Formula & Case & Theory & Remark & Peak restoring force F_max on the ejecting fragment [eV/Å] & Height gained by the departing fragment at the maximum pull-back force [angstrom] \\
\hline
bare p(2×2) buckled-dimer (100) surface of silicon modified by adding 6.8 HCl per square nanometer & recoil ejection of Cl from the surface, kick along the outward normal to the Cl atom, which has 1 Cl-Si bond to the surface and is outermost, 1.18 nm² cell at 0 K, one trajectory after a recoil of 4.811 eV, the departing fragment being the kicked atoms with any ligands that hung on them, less any that have broken away & r²SCAN molecular dynamics & - & 2.76 & 1.96 \\
rearranged form of bare monoclinic HfO2(001), then modified (added HCl: 5.7 per nm²) & recoil ejection of HfCl2 from the surface, one trajectory at a recoil energy of 10.75 eV, collective outward-normal kick to HfCl2 including bridging ligands, 5 Hf-O and 1 Cl-Hf surface bonds, Hf 2.20 Å below the highest atom, 1.06 nm² cell, 0 K, departing species defined as the kicked atoms and any ligands hanging on them, excluding any that split off & r²SCAN molecular dynamics & may be off, as the trajectory didn't conserve energy well & 4.92 & 0.46 \\